DFT-r2SCAN gives a thin (10-10)-oriented layer of TaAu5 (approximately 13 Å in thickness, {11-20}-oriented with respect to the parent hexagonal axes) a calculated E_gap of 0.00 eV.
DFT-HSE06 gives the (110) surface plane of LiTaIrAl (F-43m) (d_slab = 6.5 Å) a work function of 3.85 eV.